DFT results

According to PBEsol on rescaled r2SCAN geometries, a free-standing 1.52 nm diameter [100] nanowire of Ta [Im$\bar{3}$m] (33 atoms per repeat) (remark: not checked against measurements) has an energy per atom relative to the bulk crystal at 0 K of 0.820 eV/atom and a surface excess energy based on nominal area at 0 K of 2.80 J/m2.
At the binary-encounter-Bethe (BEB) theory on Hartree-Fock orbitals with an ωB97M-V threshold level, gaseous Zr(NH2)3 (name: triamidozirconium) (remark: not checked against measurements; Hartree-Fock's electronic state may differ from DFT's) shows a peak value of the total electron ionisation cross-section Q$_{ion}$ of 13.0 Å² and an electron energy at which the ionization cross section peaks of 72 eV.
At the optB88-vdW//rev-vdW-DF2 level, the decomposition of the SiCl adsorbate to Cl and Si adatoms on ruthenium (0001) (remark: not checked against measurements) shows a reaction energy E$_{rxn}$, non-interacting separate adsorbates of -0.31 eV.
According to r2SCAN-D4/SMD//B3LYP-D4, Ga–As bond oxidation in GaCl$_2$(H$_2$O)-AsH$_2$ (GaAs cluster model) by aqueous H$_2$O$_2$ (3 further explicit waters, etchant at 1 mol/L, multistep oxidation) (remark: this method missed its lab check; B3LYP-D4 and ωB97M-V disagree, so the saddle may be misplaced; the metal has fewer neighbors than in many solids, so may react far more easily than its film; the metal may hold too few waters; ωB97M-V's barriers on metals are below measured ones) has an activation free energy at 25 °C (largest rise from the reactants or any earlier minimum) of 43.2 kJ/mol and a log10 of the reaction rate per bond in 1/s from the Eyring equation at 25 °C with 1 M etchant of 5.2.
According to r2SCAN+rVV10, wurtzite Al$_{0.75}$Sc$_{0.25}$N doped with Hf (6.25% of cation sites), charge-compensated by cation vacancies (2.08% of cation sites) ((0001) film at -1% biaxial strain, one quasi-random Al32Sc12Hf3N48 cell) has a theoretical density of 3.986 g cm⁻³, an effective polar phonon frequency perpendicular to the c axis of 620 cm-1 and an effective polar phonon frequency parallel to c of 460 cm-1.
According to PBEsol on r2SCAN geometries, the I3 (T2) stacking fault on (0001) in Ge [P6$_3$/mmc] (remark: not checked against measurements) has a fault energy per unit area of -81.2 mJ/m².
At the r2SCAN+rVV10 level, an isolated slab with 10 metal-atom layers built from bulk P21/c Hf$_{0.5}$Zr$_{0.5}$O$_2$ in the ($\bar{1}$11) orientation (Hf and Zr in alternate planes, bare) (remark: not checked against measurements) shows a mean bond distance from O to its 2 nearest-neighbor cations at the surface where the vacuum level is higher of 1.98 angstrom, a Bader charge averaged over O atoms bound to 2 cations on the face of higher vacuum level of -1.21 e, a mean bond distance from O to its 3 nearest-neighbor cations at the surface where the vacuum level is higher of 2.14 angstrom, a Bader charge averaged over O atoms bound to 3 cations on the face of higher vacuum level of -1.33 e, a mean bond distance from O to its 4 nearest-neighbor cations at the surface where the vacuum level is higher of 2.19 angstrom and a Bader charge averaged over O atoms bound to 4 cations on the face of higher vacuum level of -1.36 e.
According to transition-state theory on rev-vdW-DF2//r2SCAN+rVV10, MoO2Cl2 adsorbed on a full inhibitor layer of methanethiol (bound by MeSH + OH* → CH3S* + H2O; 4.5 per nm²) on a-Al$_2$O$_3$ slab with 7.2 surface OH per nm² (1.11 nm² cell, gas at 10 Pa) (remark: not checked against measurements; one patch of a glass that a learned potential made; the slab has a lower form; with estimated vibrations) has a log10 of the equilibrium site occupancy (fraction of sites) by the intact molecule at 400 °C, neglecting reactions of -6.9.
At the LC-ωPBE level, a dangling bond of N3≡Ga• type near the Si$_3$N$_4$ interface with both polar faces of Al$_{0.25}$Ga$_{0.75}$N (0.6 Å into the Al0.25Ga0.75N from interface 1, the metal face, (0001), of Al0.25Ga0.75N against Si3N4, total charge 0, reaction: Ga• + H2 → Ga-H + H) (remark: one path at one site in one model; the released atom ends up bonded, not free; an end point may not be fully relaxed; more than one step, with one saddle converged; not checked against measurements) shows a reverse reaction barrier of 0.16 eV.
According to r2SCAN, the (211) twin boundary in TiSi$_2$ with the C54 structure (with a the shortest axis and c the longest) has a nearest-neighbour Si–Si spacing (minimum) of 2.34 angstrom, a nearest-neighbor Si-Ti distance (shortest) of 2.47 angstrom and a nearest-neighbour Ti–Ti spacing (minimum) of 2.85 angstrom.
At the DD-PBE0 + transition-state theory with r2SCAN prefactors level, H at an interstitial site in amorphous Ga-Zn oxide (Ga:Zn = 2:1 at. ratio) (168-atom sample no. 2) (remark: a learned potential made the glass; the activation energy is too high, to judge by measurements) shows a log10 of the defect diffusion coefficient in cm²/s for charge state +1 at 100 °C of -16.8, a log10 of the defect diffusion coefficient in cm²/s for charge state +1 at 200 °C of -13.6, a log10 of the defect diffusion coefficient in cm²/s for charge state +1 at 300 °C of -11.5 and a log10 of the defect diffusion coefficient in cm²/s for charge state +1 at 400 °C of -10.1.
According to optB88-vdW//rev-vdW-DF2, the reaction Ti(N(CH3)2)(Cp)* → Ti(Cp)* + N(CH3)2* on N/Ti-terminated TiN(100) (remark: the same calculation in rev-vdW-DF2 missed its lab check; the saddle has no imaginary mode on a rigid slab) has an E$_a$ from the adsorbed reactant of 1.77 eV.